Formula  Symmetry  Theory  Largest principal value of Z*(Ti) [e]
TiMn$_2$O$_4$  #74  derived from Berry phases for the Born charges (r²SCAN+U)  6.52